Computed values

HSE06 ΔSCF on r2SCAN geometries run on β-silicon nitride, oxygen in an interstitial position, charge 0, atom: N with 1 O at 1.52 Å and 3 Si at 1.78 to 1.87 Å, 1.5 Å from the defect (remark: such values missed their lab check) finished: core-level N 1s binding-energy shift (relative to the same site in the perfect crystal) = 2.38 eV, core-level N 1s binding-energy shift (relative to the mean over N's sites in the perfect crystal) = 2.48 eV
HSE06 ΔSCF on r2SCAN+rVV10 geometries run on clean Si(100)-p(2×2) with buckled dimers, N atom (bonded to 2 C and Ti, and to Si of the surface; one of 2 alike) of intact adsorbed Ti(NMe2)4, areal coverage of 0.85 per square nanometer (remark: not checked against measurements; partly dissociated, with a bond stretched by over 18%) finished: core-level N 1s binding-energy shift (relative to N bonded to 2 C and Ti in gaseous Ti(NMe2)4) = 1.42 eV